First-principles data

With LDA, we obtain for the (110) surface of monoclinic Ag4 Ba3 Sn2 (No. 12) (thickness t = 8.9 Å) (remark: doubtful: it includes the strain energy of another functional's geometry) a surface energy per unit area of 0.8 J/m2.
With PET-OMat-S+D3(BJ) (machine-learned potential), we obtain for the (010) surface of monoclinic N2 S2 Sr5 (No. 12) (thickness t = 9.7 Å) a surface energy per unit area of 0.8 J/m2.
With HSE06, we obtain for the (11-20) surface of Hf4AuGaN2 (P-6m2) (6.4 Å film) (remark: doubtful: it includes the strain energy of another functional's geometry) a surface energy per unit area of 2.0 J/m2.
With PET-OMat-S (machine-learned potential), we obtain for the (101) surface of Hf4ZnGa (P4/mcc) (6.1 Å film) a surface energy per unit area of 1.7 J/m2.
Calculations on the (11-20) surface of rhombohedral S2 Se1 Y4 (No. 166) (thickness t = 7.7 Å) with PET-OMAD-S (machine-learned potential) yield a surface energy per unit area of 1.1 J/m2.
With PBEsol, we obtain for the (110) surface of tetragonal La1 Si1 Zn1 (No. 109) (thickness t = 7.5 Å) a surface energy per unit area of 1.2 J/m2.
Calculations on the (010) surface of monoclinic Li2 Ni1 O3 (No. 12) (thickness t = 8.4 Å) with PET-OMat-S (machine-learned potential) yield a surface energy per unit area of 2.0 J/m2.
With HISS, we obtain for the (001) surface of orthorhombic Ni1 Si2 Zr1 (No. 63) (thickness t = 13.4 Å) (remark: doubtful: it includes the strain energy of another functional's geometry) a surface energy per unit area of 1.7 J/m2.
With HSE12s, we obtain for the (110) surface of tetragonal Ir1 Ta8 (No. 139) (thickness t = 13.7 Å) (remark: doubtful: it includes the strain energy of another functional's geometry) a surface energy per unit area of 2.9 J/m2.
Calculations on the (101) surface of tetragonal As2 Ba1 Ir2 (No. 139) (thickness t = 15.4 Å) with HSEsol (remark: doubtful: it includes the strain energy of another functional's geometry) yield a surface energy per unit area of 1.0 J/m2.
With PBEsol, we obtain for the (111) surface of cubic Rh3 Ru1 (No. 221) (thickness t = 8.7 Å) a surface energy per unit area of 2.5 J/m2.
With SevenNet-l3i5 (machine-learned potential), we obtain for the (010) surface of HfZr3Nb (P-1) (7.0 Å film) a surface energy per unit area of 0.8 J/m2.
Calculations on the (010) surface of monoclinic Cs1 In1 P2 Zn1 (No. 12) (thickness t = 8.3 Å) with HSE06 yield a surface energy per unit area of 0.5 J/m2.
With HSE06, we obtain for the (100) surface of orthorhombic Pd1 Ti5 (No. 65) (thickness t = 8.7 Å) (remark: doubtful: it includes the strain energy of another functional's geometry) a surface energy per unit area of 1.9 J/m2.
Calculations on the (11-20) surface of hexagonal hafnium diboride (thickness t = 6.3 Å) with PBEsol yield a surface energy per unit area of 4.0 J/m2.
With HSE06, we obtain for the (110) surface of tetragonal Al3 Sc5 (No. 123) (thickness t = 4.4 Å) (remark: doubtful: it includes the strain energy of another functional's geometry) a surface energy per unit area of 1.3 J/m2.
Calculations on the (001) surface of triclinic Cl1 Lu1 Mo1 O4 (No. 2) (thickness t = 13.0 Å) with HSE06 yield a surface energy per unit area of 0.3 J/m2.
Calculations on the (100) surface of tetragonal Al3 V4 (No. 139) (thickness t = 7.8 Å) with r²SCAN+rVV10 (remark: doubtful: it includes the strain energy of another functional's geometry) yield a surface energy per unit area of 2.7 J/m2.
Calculations on the (110) surface of tetragonal Al5 Cu1 Ir4 (No. 123) (thickness t = 6.3 Å) with PET-MAD-S 1.6 (machine-learned potential) yield a surface energy per unit area of 2.1 J/m2.
Calculations on the (010) surface of monoclinic Cd3 S3 Te1 Zn1 (No. 8) (thickness t = 10.3 Å) with Stillinger-Weber (force field) yield a surface energy per unit area of 0.8 J/m2.
With HSE06, we obtain for the (100) surface of La3B2N4 (Immm) (7.2 Å film) (remark: doubtful: it includes the strain energy of another functional's geometry) a surface energy per unit area of 1.3 J/m2.
Calculations on the (11-20) surface of trigonal Ag3 Co4 Ir1 (No. 156) (thickness t = 4.0 Å) with PBEsol yield a surface energy per unit area of 2.0 J/m2.
With PET-OMAD-S+D3(BJ) (machine-learned potential), we obtain for the (11-20) surface of rhombohedral Cd4 S4 Te1 Zn1 (No. 160) (thickness t = 8.3 Å) a surface energy per unit area of 0.5 J/m2.
With r²SCAN+rVV10, we obtain for the (110) surface of orthorhombic Co1 Ni2 Te2 (No. 72) (thickness t = 10.3 Å) a surface energy per unit area of 1.3 J/m2.